First-principles data

glassy Si4N2O5, point defect Hf_Si, mean over sites / r²SCAN (remark: the same calculation in HSE06 failed its lab check in oxides; a learned potential made the glass) / E(+1/0) - E_VBM -0.29 eV / E(0/-1) - E_VBM 3.96 eV
glassy Si0.59C0.169N0.241:H (17 at.% H, 2.000 g/cm3) / r²SCAN (remark: a learned potential made the glass) / static dielectric constant ε_0 9.933
glassy germanium-antimony-tellurium-selenium (12 at.% Ge, 19 at.% Sb, 38 at.% Te and 31 at.% Se) / r²SCAN+rVV10 (remark: a learned potential made the glass; this method failed its lab check; its conductivities tend to be low) / thermal conductivity at 300 K from Allen-Feldman theory 0.139 W/m-K / thermal diffusivity a (T = 300 K) 0.116 mm²/s
glassy HZO (Zr:Hf = 57:43) / r²SCAN+rVV10 (remark: a learned potential made the glass) / mass per unit volume 7.27 g cm⁻³
amorphous SnO2, interstitial Cl, mean over sites / HSE06 (remark: this method missed its lab check; a learned potential made the glass) / vertical charge transition level above the VBM, charge -1 to 0 0.35 eV / vertical transition level (-1 → 0), depth below the conduction band minimum 1.96 eV
glassy Y24.7Ti8.6Si4.1O62.5 / r²SCAN with HSE06's shift (remark: a learned potential made the glass) / computed Tauc band gap 4.585 eV / refractive index at a wavelength of 633 nm 2.012
glassy SiC2.13N1.217 (2.348 g/cm3) / r²SCAN+rVV10 (remark: a learned potential made the glass; the alloy has partly unmixed; this method failed its lab check; its conductivities tend to be low) / thermal conductivity at 300 K from Allen-Feldman theory 1.19 W/m-K / thermal diffusivity a (T = 300 K) 0.658 mm²/s
glassy Si0.437C0.563:H (29 at.% H, 1.736 g/cm3) / r²SCAN+rVV10 (remark: a learned potential made the glass) / amorphous limit of thermal conductivity (Cahill–Pohl) at 300 K 1.3 W/m-K / κ_min (Cahill-Pohl, high-T limit) 1.6 W/m-K / longitudinal acoustic (LA) sound velocity v_LA 7.28 km/s / transverse sound velocity v_t 4.55 km/s
amorphous La2O3 / r²SCAN+rVV10 (remark: a learned potential made the glass; this method failed its lab check; its conductivities tend to be low) / thermal conductivity at 300 K from Allen-Feldman theory 0.732 W/m-K / thermal diffusivity a (T = 300 K) 0.357 mm²/s
glassy Si29.8Sr5.3O64.9 / r²SCAN+rVV10 (remark: a learned potential made the glass) / site-averaged O Born charge -1.65 e / site-averaged Si Born charge 3.18 e / site-averaged Sr Born charge 2.41 e
melt-quenched amorphous cobalt-scandium-boron (59 at.% Co, 6 at.% Sc and 35 at.% B) / r²SCAN (remark: a learned potential made the glass; this method failed its lab check) / phonon contribution to the thermal conductivity at 300 K 0.83 W/m-K
glassy Al23.6Hf18.5O29N29 / r²SCAN+rVV10 (remark: a learned potential made the glass) / amorphous limit of thermal conductivity (Cahill–Pohl) at 300 K 1.1 W/m-K / κ_min (Cahill-Pohl, high-T limit) 1.3 W/m-K / longitudinal acoustic (LA) sound velocity v_LA 5.85 km/s / transverse sound velocity v_t 3.09 km/s
glassy Si28.5Ca14.7O27.3N29.6 / r²SCAN with HSE06's shift (remark: a learned potential made the glass) / computed Tauc band gap 4.860 eV / refractive index at a wavelength of 633 nm 1.837
glassy Si:H (19 at.% H, 2.246 g/cm3) / r²SCAN+rVV10 (remark: a learned potential made the glass) / isochoric specific heat capacity from harmonic phonons at 100 K 0.306 kJ/(kg K) / isochoric specific heat capacity from harmonic phonons at 150 K 0.475 kJ/(kg K) / isochoric specific heat capacity from harmonic phonons at 200 K 0.610 kJ/(kg K) / isochoric specific heat capacity from harmonic phonons at 250 K 0.710 kJ/(kg K) / isochoric specific heat capacity from harmonic phonons at 300 K 0.781 kJ/(kg K) / isochoric specific heat capacity from harmonic phonons at 400 K 0.870 kJ/(kg K)
amorphous Co85Nb10Zr5 / r²SCAN (remark: a learned potential made the glass; some cells are partly ordered) / isochoric specific heat capacity from harmonic phonons at 500 K 0.379 kJ/(kg K) / isochoric specific heat capacity from harmonic phonons at 600 K 0.382 kJ/(kg K)
glassy Al26.7La5.9Si3.5Y3.1O60.7 / a learned potential / mass per unit volume 3.710 g cm⁻³ / atom density 77.290 atoms/nm³ / mean cation co-ordination number 4.902